At the PBEsol level, Ti4SiB7 (Cmcm) shows a shear modulus of 226 GPa and an E of 518 GPa. At the r2SCAN level, Ca8Y4Cu3O6N6 (Immm) shows a shear modulus of 80 GPa and an E of 197 GPa. At the r2SCAN level, K2MgAu9 (P2/m) shows a shear modulus of 28 GPa and an E of 74 GPa. At the r2SCAN level, Pd2PtB (Pnma) shows a shear modulus of 56 GPa and an E of 155 GPa. At the r2SCAN+rVV10 level, K2CuCl3 (Pnma) shows a shear modulus of 13 GPa and an E of 34 GPa. According to PBEsol, TaZnGa2 (P4/mmm) has a shear modulus of 51 GPa and an E of 136 GPa. At the r2SCAN level, CaSnF6 (Fm-3m) shows a shear modulus of 25 GPa and an E of 65 GPa. At the r2SCAN+rVV10 level, CaCo2O4 (P2/m) shows a shear modulus of 98 GPa and an E of 247 GPa.